Computed values

| Compound | Symmetry | Case | observed | Method | Remark | Result |
|---|---|---|---|---|---|---|
| Hf3SiO8 | Immm | -2.25% biaxial strain in the (100) plane, other dimensions held | - | DFT-r2SCAN | - | harmonic average of the effective mass of holes over crystal directions 1.635 m₀; strain energy Es 20.24 meV per atom; mean in-plane stress (negative in compression) -13.16 GPa |
| Co2PtAl4 | #8 | - | - | DFT-r2SCAN | - | mean Pt-site bond distance (CN = 14) 2.758 Å |
| cubic germanium monoselenide | - | - | a = 5.73 Å (high-temperature cubic B1); GeSe (Pnma): density 5.6 g/cm³ | DFT-PBE | - | lattice parameter a 5.654 Å; D_calc 5.571 g/cm^3; avg. NN distance rNN 2.827 Å |
| Ag5PBr2 | #166 | - | - | MACE-MPA-0 (machine-learned potential) | - | E_f -0.10 eV atom⁻¹ |
| FeSb2S4 | #62 | at 6 gigapascals | - | DFT-PBEsol | doubtful: the gap is so narrow that the bands may be crossed or inverted | computed direct band gap 0.263 eV |
| SnSi2 | #156 | - | - | DFT-PBEsol | doubtful: the gap is so narrow that the bands may be crossed or inverted | computed direct band gap 0.027 eV |
| ScAuH2F2 | #160 | - | - | rev-vdW-DF2 | - | E_f -1.51 eV atom⁻¹ |
| Cu2ZnHfO4 | #164 | - | - | DFT-PBEsol | - | D_calc 7.275 g/cm^3; avg. NN distance rNN 1.876 Å; lattice parameter a 3.167 Å; cell length c 11.43 Å; mean Hf-site bond distance (CN = 6) 2.109 Å |
| PbCdTe2 | #156 | - | - | PBE+D3 | - | computed band-gap energy 0.59 eV |
| MoWN2 | #156 | - | - | DFT-PBE | - | computed band-gap energy 0.00 eV |
| CoCu | Fd-3m | - | - | DFT-PBE | - | magnetic moment 0.80 μB/atom |
| TlAg3Se2 | #12 | (001) in-plane biaxial strain of -0.8% | - | PET-OMAD-S (machine-learned potential) | - | strain energy Es 0.539 meV per atom; mean in-plane stress (negative in compression) -0.458 GPa |
| K2SnAs2 | Ibam | - | - | PBEsol+D3(BJ) | - | average electron effective mass 0.16 m₀ |
| Ti2NbAlC2 | P3m1 | at 9 GPa | - | DFT-PBE | - | relative volume variation -4.715 % |
| Pt4GeSi3 | Pm | - | - | DFT-PBEsol | - | V/N 15.2 Å³ per atom |
| WRe3O12 | Pmm2 | - | - | DFT-r2SCAN | doubtful | N(E) within ~0.4 eV of EF 0.305 states/eV per atom |